{"compound": "surface reaction CCCCC_ads → CCCC_ads + C_ads at the Si-terminated (111) surface of NiSi2", "method": "harmonic transition-state theory on rev-vdW-DF2", "remark": "this method missed its lab check on barriers; the surface itself rearranges", "log10(kf/s⁻¹) at 200 °C": -6.1, "log10(kf/s⁻¹) at 300 °C": -2.9, "log10(kf/s⁻¹) at 400 °C": -0.7, "log10(k_rev/s⁻¹) at 300 °C, per site at unit coverages": 7.8}
{"compound": "gaseous Zr(vinyl)(OMe)3⁻", "system": "doublet, anion of: trimethoxo(vinyl)zirconium", "method": "ωB97X-D3(BJ)", "remark": "the ion is at best metastable", "net Hirshfeld charge on the Zr atom [e]": 0.53, "Hirshfeld partial charge on the CH=CH2 group [e]": -0.44, "minimum q_Hirshfeld among the OMe ligands [e]": -0.37, "max q_Hirshfeld(OMe ligand) [e]": -0.35, "Hirshfeld spin density on Zr": 0.79, "Hirshfeld spin population on the ethenyl ligand": 0.09}